Computed values

compound  case  functional  remark  ε(+2/0) − E_VBM (monolayer WS2) [eV]
S replacing O near the interface of amorphous HfO2 on a single WS2 layer  a-HfO2 side, 0.7 Å from interface 1, site with 2 Hf nearest neighbors  TASK  one site in one model; not converged with the cell's size; the same calculation in HSE06 missed its lab check  0.79